| crystal | case | theory | remark | thermodynamically stable charge state with EF at the valence band maximum of amorphous InGaZnO4 [e] | q at EF = E_CBM of amorphous InGaZnO4 [e] |
|---|---|---|---|---|---|
| oxygen vacancy with incorporated nitrogen near the interface between amorphous SiO2 and the amorphous InGaZnO4 beneath it | 0.3 angstroms inside the SiO2 (amorphous) from interface 1 | TASK | one site in one model; shallow levels aren't counted; includes a wider rearrangement of the stack | 3 | -1 |
| carbon on the oxygen site with added fluorine near the interface of a-Al2O3 on a-InGaZnO4 | 6.3 angstroms inside the InGaZnO4 (amorphous) from interface 2 | TASK | one site in one model; shallow levels aren't counted; includes a wider rearrangement of the stack | 4 | 3 |